Simulation summary

Ti8Mo2NiPt in No. 139, (100) biaxial strain, ε = +1.5%
functional: AM05
density of states within about 0.4 eV of the Fermi level: 1.295 states/eV per atom

Ta2CrMn3 in R-3m
functional: vdW-DF2
density of states within about 0.4 eV of the Fermi level: 1.308 states/eV per atom
spin polarisation near the Fermi level: 10.14 %
largest spin moment on one atom: 1.069 μB

Ba3SrZnAu in Pmm2
functional: r²SCAN
density of states within about 0.4 eV of the Fermi level: 1.157 states/eV per atom
highest zone-centre vibration of the computed cell: 100.0 cm⁻¹

Ta2NbRu3Ni3Cu3 in No. 2
functional: HSE06
density of states within about 0.4 eV of the Fermi level: 0.219 states/eV per atom
energy of mixing from NbRuNiCu and TaRuNiCu in the Pmmm structure: 0.085 meV/atom

Ge4As7N in No. 146
functional: HSEsol
density of states within about 0.4 eV of the Fermi level: 0.258 states/eV per atom

BaYZn4 in No. 12
functional: LDA
density of states within about 0.4 eV of the Fermi level: 0.738 states/eV per atom

Nb2Se in No. 129
functional: r2SCAN+SOC
density of states within about 0.4 eV of the Fermi level: 0.539 states/eV per atom

Ca3LaFe4C4 in I4mm, -1% biaxial strain in the (100) plane
functional: r2SCAN+SOC
density of states within about 0.4 eV of the Fermi level: 0.721 states/eV per atom
energy relative to the unstrained cell: 1.909 meV/atom
mean in-plane stress, positive in tension: -1.880 GPa

ZrTiNbPd in No. 35
functional: r²SCAN
density of states within about 0.4 eV of the Fermi level: 0.915 states/eV per atom
highest zone-centre vibration of the computed cell: 251.6 cm⁻¹

LaZnAl in No. 44
functional: LDA (VWN)
density of states within about 0.4 eV of the Fermi level: 0.643 states/eV per atom

Ag8TeF6 in No. 148
functional: r²SCAN
density of states within about 0.4 eV of the Fermi level: 0.156 states/eV per atom

NbNi2Si2 in No. 69
functional: rMS-RPBEl
density of states within about 0.4 eV of the Fermi level: 0.558 states/eV per atom

Nb6InBi in No. 200
functional: PBEsol
density of states within about 0.4 eV of the Fermi level: 1.132 states/eV per atom
highest zone-centre vibration of the computed cell: 200.1 cm⁻¹
energy of mixing from Nb3In and Nb3Bi in the Pm-3n structure: 8.165 meV/atom

RuCo2NiSi8 in No. 123, (001) biaxial strain, ε = +1%
functional: PBEsol
remark: doubtful
density of states within about 0.4 eV of the Fermi level: 0.366 states/eV per atom

Ta2NbC3 in No. 38
functional: r²SCAN
density of states within about 0.4 eV of the Fermi level: 0.714 states/eV per atom
highest zone-centre vibration of the computed cell: 554.4 cm⁻¹

Pt4Se7S in No. 156
functional: optB88-vdW
density of states within about 0.4 eV of the Fermi level: 0.229 states/eV per atom

Ta5NbIr2Ni4 in No. 139
functional: SOGGA
density of states within about 0.4 eV of the Fermi level: 0.894 states/eV per atom
energy of mixing from Nb3IrNi2 and Ta3IrNi2 in the P4/mmm structure: -2.171 meV/atom

Pt6SnPb5 in R32, -2.25% biaxial strain in the (0001) plane
functional: OFR2
density of states within about 0.4 eV of the Fermi level: 0.450 states/eV per atom
energy relative to the unstrained cell: 14.95 meV/atom
mean in-plane stress, positive in tension: -4.899 GPa

V5Cr in No. 65
functional: HSE06
density of states within about 0.4 eV of the Fermi level: 0.793 states/eV per atom

TiTa2C3 in C2/m
functional: PBEsol
density of states within about 0.4 eV of the Fermi level: 0.302 states/eV per atom

MoIr2Zn in Cmmm
functional: LAK
density of states within about 0.4 eV of the Fermi level: 0.476 states/eV per atom

W3Te4 in P63/m
functional: PBEsol
density of states within about 0.4 eV of the Fermi level: 0.575 states/eV per atom

BaSr3Pd4Ag2 in C2
functional: GAM
density of states within about 0.4 eV of the Fermi level: 0.426 states/eV per atom
energy of mixing from Sr2Pd2Ag and Ba2Pd2Ag in the Immm structure: 3.309 meV/atom

VPt3 in Pm-3m
functional: r²SCAN
density of states within about 0.4 eV of the Fermi level: 0.877 states/eV per atom
spin polarisation near the Fermi level: 57.80 %
largest spin moment on one atom: 1.760 μB
experimental value: VPt3 (phase not stated): ordered moment = 1 μB (for V, 1.7 K, atomically ordered)